DFT results

formula	case	functional	remark	Si 2p ΔBE (initial-state part, ref. mean BE inside a-Si₃N₄ without the defect) [eV]	core-hole relaxation contribution to the Si 2p chemical shift vs. the defect-free a-Si₃N₄ interior average [eV]
SiO₂/Si₃N₄ interface	Si atom (bonded to 4 N at 1.71 to 1.84 Å; 3.1 Å from the defect's centre; 6.9 Å into the amorphous Si3N4 from the other interface) at an N vacancy (charge -2; spin moment 1 μB; 4.6 Å into the amorphous Si3N4 from the interface) in a stack	PBEsol ΔSCF on HSE06 geometries	atoms' shifts narrowly missed their lab check; one small model of the interface; atoms move off their sites; the frozen core made Si's shifts 12% too large in test molecules	-0.66	-0.07